{"formula": "BNH3F3", "sg": "Pbca", "xc": "r²SCAN+rVV10 shifted to the HSE06 gap", "real part of the refractive index for E ∥ a at 589 nm": 1.40, "index of refraction along b at a wavelength of 589 nm": 1.39, "n (E ∥ c, λ = 589 nm)": 1.40}
{"formula": "MnScF5", "sg": "C2/c", "xc": "r²SCAN+U shifted to the HSE06 gap", "n (E ∥ c, λ = 589 nm)": 1.46, "index of refraction along b at a wavelength of 589 nm": 1.50, "refractive index n at 589 nm for polarisation normal to (100)": 1.51}
{"formula": "CaAl2Te4", "sg": "I422", "xc": "r²SCAN+rVV10 shifted to the HSE06 gap", "index of refraction at 589 nm for light polarized perpendicular to the c-axis": 2.87, "n (E ∥ c, λ = 589 nm)": 3.15}
{"formula": "SbTeAt", "sg": "C2/m", "xc": "r²SCAN+rVV10 shifted to the HSE06 gap", "principal index of refraction at λ = 589 nm with vibration direction 21° from c": 3.93, "index of refraction at 589 nm along a principal axis tilted 60° from a": 4.71, "index of refraction along b at a wavelength of 589 nm": 5.22}
{"formula": "Li2CuHgF6", "sg": "P21/c", "xc": "r²SCAN shifted to the HSE06 gap", "index of refraction at 589 nm along a principal axis tilted 58° from a": 1.57, "principal index of refraction at λ = 589 nm with vibration direction 43° from c": 1.60, "RI at 589 nm (vibration direction 34° from b)": 1.60}
{"formula": "KCuHfS3", "sg": "Cmcm", "xc": "r²SCAN shifted to the HSE06 gap", "real part of the refractive index for E ∥ a at 589 nm": 2.84, "index of refraction along b at a wavelength of 589 nm": 2.47, "n (E ∥ c, λ = 589 nm)": 2.98}
{"formula": "C15H12CdN4O4", "sg": "P-1", "xc": "r²SCAN+rVV10 shifted to the HSE06 gap", "index of refraction at 589 nm along a principal axis tilted 20° from a": 1.70, "RI at 589 nm (vibration direction 32° from b)": 1.82, "principal index of refraction at λ = 589 nm with vibration direction 60° from c": 1.88}
{"formula": "CaMnOSe", "sg": "Cmc21", "xc": "r²SCAN shifted to the HSE06 gap", "real part of the refractive index for E ∥ a at 589 nm": 2.43, "index of refraction along b at a wavelength of 589 nm": 2.30, "n (E ∥ c, λ = 589 nm)": 2.29}